When cubic perovskite BaFeO3 (-1.2% uniaxial deformation along [111]) is calculated with PET-OMat-S (machine-learned potential), the energy relative to the unstrained cell is 1.301 meV/atom and the uniaxial stress, positive in tension is -2.686 GPa.